Calculated properties

According to r2SCAN ΔSCF, an N atom (bonded to 5 Ti at 2.06 to 2.15 Å and 1 Y at 2.87 Å; bonded to the added Y; in the electrode's outer plane) at Y on Hf's site (2.8 Å into the monoclinic HfO2(010) from the electrode's outer plane) in a stack of m-HfO₂(010) with TiN(001) top and bottom electrodes (remark: atoms' shifts narrowly missed their lab check; one small model of the interface; the stack has a lower, rebuilt form) has a N 1s CLS vs. the same atom with the defect absent of -0.01 eV.
According to PBEsol ΔSCF on HSE06 geometries, an N atom (bonded to 3 Si at 1.75 to 1.79 Å; 1.8 Å from the defect's centre; 1.3 Å into the amorphous Si3N4 from the interface) at a Si dangling bond (backed by three N) (charge 0; spin moment 1 μB; 2.4 Å into the amorphous Si3N4 from the interface) in a stack of model 2 of the SiO₂/Si₃N₄ interface (remark: atoms' shifts narrowly missed their lab check; one small model of the interface; the mean of any spin-split line) has a N 1s CLS vs. the same atom with the defect absent of -0.03 eV.
At the HSE06 ΔSCF on r2SCAN+rVV10 geometries level, an N atom (in C6H16HfN2; bonded to 2 C and Hf) of reacted Hf(NEtMe)4 (split into C6H16HfN2 (on O and Si) and 2 × C3H8N (on Si)) on dehydrated amorphous SiO₂ with strained, exposed Si sites and 1.4 free OH/nm² (coverage 0.69 per nm²) (remark: not checked against measurements; one small patch, and a learned potential made the glass; the surface is metastable, as it has a lower form; other products may be lower) shows a XPS chemical shift of N 1s referenced to N bonded to 2 C and one Hf in TEMAHf vapor of 0.46 eV.
At the r2SCAN ΔSCF on r2SCAN+rVV10 geometries level, an N atom (in C3H8N; bonded to 2 C, and to 2 Zn of the surface) of the adsorbed product of the step Hf(NEtMe)4 → Hf(NEtMe)3* + NEtMe* on bare wurtzite ZnO(101̄0) surface (coverage 0.75 per nm²) (remark: not checked against measurements; the product may have lower forms) shows a XPS chemical shift of N 1s referenced to N bonded to 2 C and one Hf in TEMAHf vapor of 0.10 eV, an initial-state term ΔE_init of the N 1s binding-energy shift from N with 2 C and one Hf as nearest neighbours in Hf(NEtMe)4 vapour of 1.37 eV and a ΔBE_final-state(N 1s) relative to N bonded to 2 C and Hf in TEMAHf(g) of -1.27 eV.
At the r2SCAN ΔSCF on r2SCAN+rVV10 geometries level, an N atom (bonded to 2 H and N, and to Si of the surface; donating an H bond to N) of intact adsorbed N2H4 on amorphous Si3N4 with 4.3 NH2 and 4.3 NH per nm² (coverage 0.86 per nm²) (remark: not checked against measurements; one small patch, and a learned potential made the glass; the surface is metastable, as it has a lower form) shows a N 1s binding energy minus that of N bonded to 2 H and N in gaseous N₂H₄ of -1.04 eV, a ΔBE_initial-state(N 1s) vs. N bonded to 2 H and N in N₂H₄(g) of 1.04 eV and a final-state contribution to the N 1s core-level shift relative to N bonded to 2 H and N in gas-phase N₂H₄ of -2.08 eV.
At the RPBE ΔSCF on r2SCAN+rVV10 geometries level, an N atom (bonded to 3 C, and to Ti of the surface) of intact adsorbed NEt3 on clean TiN(100) surface (coverage 0.86 per nm²) (remark: not checked against measurements; the hole is probably overscreened in this small cell) shows a core-level N 1s binding-energy shift (relative to N bonded to 3 C in gaseous NEt3, after adding the adsorbate-free surface's work function) of -0.59 eV.
According to PBEsol ΔSCF on r2SCAN+rVV10 geometries, an N atom (bonded to 2 H and N, and to Mo of the surface; one of 2 alike) of intact adsorbed N2H4 on pristine molybdenum (110) substrate (coverage 0.89 per nm²) (remark: not checked against measurements) has a chemical shift of the nitrogen 1s binding energy relative to N with 2 H and one N as neighbours in N₂H₄ vapour after adding the work function of the surface without adsorbate of -0.14 eV.
According to HSE06 ΔSCF on r2SCAN+rVV10 geometries, an N atom (in C8H25HfN4; bonded to 2 C and Hf; one of 2 alike) of reacted Hf(NMe2)4 (turned into C8H25HfN4 (with H from the slab, on Hf and O)) on amorphous HfO₂ with 6.7 OH groups/nm² (coverage 0.84 per nm²) (remark: not checked against measurements; one small patch, and a learned potential made the glass; other products may be lower) has a N 1s core-level shift with respect to N bound to 2 C and Hf in gas-phase Hf(NMe2)4 of -0.60 eV.
According to r2SCAN ΔSCF on r2SCAN+rVV10 geometries, an N atom (bonded to 3 H, and to Ir of the surface) of intact adsorbed NH3 on Ir(111)-(2×2) with 0.25 ML of O in fcc sites (coverage 0.98 per nm²) (remark: not checked against measurements) has a XPS chemical shift of N 1s vs. N bonded to 3 H in NH₃(g) (adsorbate-free surface work function added) of 0.39 eV, a N 1s binding-energy shift excluding final-state relaxation, with the pre-adsorption surface work function added (reference: N bonded to 3 H in gas-phase NH₃) of 3.78 eV and a N 1s binding-energy shift due to final-state effects, relative to nitrogen bonded to 3 hydrogen atoms in gaseous NH₃, after adding the work function of the surface without adsorbates of -3.39 eV.
At the PBEsol ΔSCF on r2SCAN geometries level, a vacancy–C defect pair (V_N–C_N) in aluminum nitride (AlN) (charge +2, atom: N with 5 Al at 1.93 to 2.20 Å, 4.8 Å from the defect) (remark: such values missed their lab check) shows a N 1s core-level shift relative to the perfect crystal of 1.35 eV.
According to r2SCAN ΔSCF, interstitial O in wurtzite GaN (space group P63mc) (charge 0, atom: N with 1 O at 1.46 Å and 3 Ga at 1.89 to 2.11 Å, 1.5 Å from the defect) (remark: such values missed their lab check) has a N 1s core-level shift relative to the perfect crystal of 0.91 eV, a N 1s initial-state CLS vs. defect-free bulk of 0.60 eV and a final-state contribution to the N 1s core-level shift relative to the perfect crystal of 0.31 eV.
At the HSE06 ΔSCF on r2SCAN geometries level, a Zn–N defect pair (Zn_Si–N_Si) in silicon (Si) (charge -1, atom: N with 3 Si at 1.86 Å, part of the defect) (remark: such values missed their lab check; one k-point can split like atoms by about 0.3 eV) shows a N 1s core-level shift with respect to N_Si in the -1 charge state of 0.60 eV.
At the r2SCAN ΔSCF on HSE06 geometries level, an N atom (bonded to 3 Si at 1.66 to 1.78 Å; 2.6 Å from the defect's centre; 4.5 Å into the amorphous Si3N4 from the interface at the Ga face (0001) of GaN) at an N vacancy (charge +1; 5.5 Å into the amorphous Si3N4 from the interface at the Ga face (0001) of GaN) in a stack of slab of GaN with Si₃N₄-covered polar faces (remark: atoms' shifts narrowly missed their lab check; one small model of the interface) shows a N 1s CLS vs. the same atom with the defect absent of 0.03 eV.
At the RPBE ΔSCF on r2SCAN+rVV10 geometries level, an N atom (bonded to 3 F, and to Rh of the surface) of intact adsorbed NF3 on bare Rh(111) (coverage 1.01 per nm²) (remark: not checked against measurements; at best metastable, as a reacted form is lower) shows a XPS chemical shift of N 1s vs. N bonded to 3 F in NF₃(g) (adsorbate-free surface work function added) of -4.52 eV.
At the PBEsol ΔSCF on r2SCAN+rVV10 geometries level, an N atom (bonded to 2 C and Hf, and to Zn of the surface) of intact adsorbed Hf(NMe2)4 on bare, unpassivated amorphous InGaZnO₄ (coverage 0.86 per nm²) (remark: not checked against measurements; one small patch, and a learned potential made the glass; partly dissociated, with a bond stretched by over 18%) shows a N 1s core-level shift with respect to N bound to 2 C and Hf in gas-phase Hf(NMe2)4 of 1.36 eV.
At the r2SCAN ΔSCF on HSE06 geometries level, an N atom (bonded to 4 Ga at 1.92 to 1.96 Å; 1.6 Å into the GaN from the interface at the Ga face (0001) of GaN) in a stack of GaN(0001)–HfO₂ interface structure (remark: atoms' shifts narrowly missed their lab check; one small model of the interface) shows a N 1s chemical shift from the average binding energy in the bulk-like region of the GaN of 0.09 eV.
According to r2SCAN ΔSCF on HSE06 geometries, an N atom (bonded to 4 Ga at 1.89 to 2.17 Å; 1.9 Å from the defect's centre; 1.2 Å into the GaN from the interface at the Ga face (0001) of GaN) at a Ga dangling bond (backed by three N) (charge +1; 1.1 Å into the GaN from the interface at the Ga face (0001) of GaN) in a stack of slab of GaN with SiO₂-covered polar faces (remark: atoms' shifts narrowly missed their lab check; one small model of the interface) has a N 1s CLS vs. the same atom with the defect absent of 0.91 eV.
According to r2SCAN ΔSCF on r2SCAN+rVV10 geometries, an N atom (bonded to 2 C and Si) of intact adsorbed SiH(NMe2)3 on clean α-Al₂O₃(0001) surface (coverage 0.73 per nm²) (remark: not checked against measurements) has a ΔEB(N 1s) relative to gas-phase 3DMAS (N bound to 2 C and Si) of 1.04 eV, a N 1s core-level shift in the initial-state approximation, referenced to N bonded to 2 C and Si in gaseous HSi(NMe2)3 of 1.87 eV and a final-state (screening) part of the N 1s shift (relative to N bonded to 2 C and Si in gaseous SiH(NMe2)3) of -0.83 eV.
At the PBEsol ΔSCF on r2SCAN+rVV10 geometries level, an N atom (in NH2; bonded to 2 H, and to 2 Ru of the surface; one of 2 alike) of the adsorbed product of the step N2H4 → NH2* + NH2* (N2H4 dissociates at its N-N bond) on pristine ruthenium (0001) substrate (coverage 0.99 per nm²) (remark: not checked against measurements; the product may have lower forms) shows a chemical shift of the nitrogen 1s binding energy relative to N with 2 H and one N as neighbours in N₂H₄ vapour after adding the work function of the surface without adsorbate of -2.69 eV.
According to PBEsol ΔSCF on HSE06 geometries, an N atom (bonded to 4 Si at 1.82 to 1.94 Å; 4.4 Å into the amorphous Si3N4 from the interface) in a stack of amorphous Al₂O₃ on an amorphous Si₃N₄ substrate (remark: atoms' shifts narrowly missed their lab check; one small model of the interface) has a N 1s core-level shift with respect to the mean binding energy in the a-Si₃N₄ interior of 0.71 eV, an initial-state N 1s core-level shift with respect to the average line position inside the a-Si₃N₄ of 1.18 eV and a final-state screening component of the N 1s XPS shift from the mean line in the bulk-like region of the amorphous Si₃N₄ of -0.47 eV.
According to r2SCAN ΔSCF, a H–H defect pair (Hᵢ–Hᵢ) in boron nitride (BN) (space group F4̄3m, No. 216) (charge 0, atom: N with 1 H at 0.99 Å and 3 B at 1.54 Å, 1.0 Å from the defect) (remark: such values missed their lab check) has a N 1s core-level shift relative to the perfect crystal of 0.38 eV, a N 1s initial-state CLS vs. defect-free bulk of 0.28 eV and a final-state contribution to the N 1s core-level shift relative to the perfect crystal of 0.10 eV.
According to PBEsol ΔSCF on r2SCAN+rVV10 geometries, an N atom (in C8H25HfN4; bonded to H, 2 C and Hf) of reacted Hf(NMe2)4 (turned into C8H25HfN4 (with H from the slab, on O and Ti)) on hydroxylated anatase TiO₂(001) surface (4.7 terminal OH/nm²) (coverage 0.78 per nm²) (remark: not checked against measurements; the real surface's full reconstruction is left out; other products may be lower) has a N 1s core-level shift with respect to N bound to 2 C and Hf in gas-phase Hf(NMe2)4 of 2.02 eV.
At the RPBE ΔSCF on r2SCAN+rVV10 geometries level, an N atom (bonded to 2 N, and to Si of the surface) of intact adsorbed benzotriazole on bare TiSi₂ (001) substrate (C54 phase) (coverage 0.64 per nm²) (remark: not checked against measurements; the thin slab distorts; the surface is metastable, as it has a lower form) shows a core-level N 1s binding-energy shift (relative to N bonded to 2 N in gaseous benzotriazole, after adding the adsorbate-free surface's work function) of -2.82 eV.
According to PBEsol ΔSCF on r2SCAN geometries, a N–Cl defect pair (N_C–Cl_C) in 4H-silicon carbide (4H polytype, charge +2, on the C site with 4 Si at 1.88 to 1.90 Å, atom: N with 3 Si at 1.75 to 1.78 Å, part of the defect) (remark: such values missed their lab check) has a N 1s core-level shift with respect to N_C in the +1 charge state of -1.29 eV.
At the RPBE ΔSCF on r2SCAN+rVV10 geometries level, an N atom (in C8H23N4Ti; bonded to 2 C and Ti) of reacted Ti(NMe2)4 (split into C8H23N4Ti (on W) and H (on W)) on pristine tungsten (110) substrate (coverage 0.88 per nm²) (remark: not checked against measurements; other products may be lower; the hole is probably overscreened in this small cell; a charge-transfer final state, so the main line may lie higher) shows a N 1s core-electron binding energy shift (ΔCEBE) referenced to N attached to 2 C and one Ti in gaseous Ti(N(CH3)2)4 after addition of the work function of the surface without adsorbates of 0.12 eV.
At the HSE06 ΔSCF on r2SCAN+rVV10 geometries level, an N atom (in C6H18HfN3; bonded to 2 C and Hf; one of 3 alike) of the adsorbed product of the step O-H* + Hf(NMe2)4 → O-Hf(NMe2)3* + HNMe2 on Si₀.₅Ge₀.₅(100) with all dimers as OH–Si–Ge–H, alternating in orientation along the row (coverage 0.82 per nm²) (remark: not checked against measurements; one random arrangement of the alloy; the product may have lower forms) shows a N 1s core-level shift with respect to N bound to 2 C and Hf in gas-phase Hf(NMe2)4 of -0.55 eV.